Calculated properties

- orthorhombic FePt₁₅Se₁₆ (Fmm2): r2SCAN density 10.21 g/cm³, cohesive energy 4.43 eV/atom
- tetragonal CaPdBi₂ (P4/nmm): r2SCAN density 8.92 g/cm³, energy above competing phases 26 meV/atom, cohesive energy 3.29 eV/atom, states at Fermi level 0.47 per eV per atom
- trigonal Al₃₅MoN₃₆ (P3m1): HSEsol density 3.45 g/cm³, energy above competing phases 50 meV/atom
- CdI2-type TiTe₂: r2SCAN+rVV10 density 6.11 g/cm³, cohesive energy 4.11 eV/atom, states at Fermi level 0.42 per eV per atom [experiment: density 6.26 g/cm³ (CdI2 type, X-ray diffraction), cohesive energy 3.84 eV per atom (heats of formation)]
- monoclinic Zr₅O₂N₄ (C2/m): r2SCAN density 6.46 g/cm³, energy above competing phases 218 meV/atom, cohesive energy 7.07 eV/atom, states at Fermi level 0.32 per eV per atom
- orthorhombic Y₃GaS₂ (Cmcm): r2SCAN+rVV10 density 5.09 g/cm³, energy above competing phases 29 meV/atom, cohesive energy 5.50 eV/atom, states at Fermi level 0.45 per eV per atom
- cubic ZnBe₃Te₄ (P4̄3m): r2SCAN density 5.19 g/cm³, energy above competing phases 16 meV/atom, cohesive energy 3.22 eV/atom
- monoclinic Sr₃Sn₂Se₇ (P2₁/c): r2SCAN+rVV10 density 4.93 g/cm³, energy above competing phases 39 meV/atom, cohesive energy 4.02 eV/atom
- orthorhombic HfZr₂N₄ (Cmcm): r2SCAN density 8.15 g/cm³, energy above competing phases 61 meV/atom, cohesive energy 7.05 eV/atom
- monoclinic ordered Ba₃.₇₅Sr₀.₂₅OF₆ (Cm): PBE0 density 4.72 g/cm³, energy above competing phases 22 meV/atom
- monoclinic Ba₁₂V₄O₁₉ (C2): r2SCAN density 5.70 g/cm³, energy above competing phases 16 meV/atom, cohesive energy 5.65 eV/atom, states at Fermi level 0.26 per eV per atom
- Pt3SnBi2 (Cmcm): r2SCAN density 14.02 g/cm³, energy above competing phases 16 meV/atom, cohesive energy 4.52 eV/atom, states at Fermi level 0.42 per eV per atom
- RbAg2SbS4 (P3221): r2SCAN+rVV10 density 4.36 g/cm³, energy above competing phases 7 meV/atom, cohesive energy 3.25 eV/atom
- triclinic Ca₃Mg₂Fe(CO₃)₆ (P1̄): r2SCAN+U density 3.01 g/cm³, energy above competing phases 0 meV/atom
- monoclinic SrPd₃Bi₂ (C2/m): r2SCAN density 9.81 g/cm³, energy above competing phases 12 meV/atom, cohesive energy 3.66 eV/atom, states at Fermi level 0.48 per eV per atom
- cubic UN (Fm3̄m): PBEsol density 15.03 g/cm³, energy above competing phases -124 meV/atom, states at Fermi level 2.04 per eV per atom [experiment: density 14.31 g/cm³ (NaCl type, X-ray)]
- cubic YPaTc₂ (Fm3̄m): r2SCAN density 10.75 g/cm³, energy above competing phases 156 meV/atom, cohesive energy 5.89 eV/atom, states at Fermi level 0.66 per eV per atom
- monoclinic Y₃Cu₄InW₈O₃₂ (C2), nonmagnetic calculation: HSE06 density 7.38 g/cm³
- hexagonal PrPdSn (P6̄2m): r2SCAN density 8.64 g/cm³, energy above competing phases -43 meV/atom, states at Fermi level 0.31 per eV per atom
- MgAl2S4 (Fd-3m): r2SCAN density 2.60 g/cm³, energy above competing phases 19 meV/atom, cohesive energy 4.34 eV/atom
- cubic PmAg₂Cd (Fm3̄m): r2SCAN density 8.97 g/cm³, energy above competing phases 16 meV/atom, states at Fermi level 0.94 per eV per atom
- cubic BaSrInNbO₆ (F4̄3m): r2SCAN+rVV10 density 6.33 g/cm³, energy above competing phases 24 meV/atom, cohesive energy 6.02 eV/atom
- tetragonal Sm₅Ir₃ (P4/ncc): r2SCAN density 11.12 g/cm³, energy above competing phases -31 meV/atom, states at Fermi level 0.66 per eV per atom
- NaCl-type ErBi: r2SCAN+rVV10 density 10.40 g/cm³, energy above competing phases -306 meV/atom, states at Fermi level 0.12 per eV per atom